formula & symmetry & functional & remark & formation energy per atom [eV/atom] \\
\hline
Hf2ZrNbN4 & I-4m2 & SevenNet-l3i5 (machine-learned potential) & - & -1.58 \\
LaAl2Sb2 & P-3m1 & PBE & doubtful: it includes the strain energy of another functional's geometry & -0.34 \\
ordered Cs0.25K0.75H & Pm-3m & LDA & - & -0.28 \\
Ga2SeS & R3m & LDA & - & -0.66 \\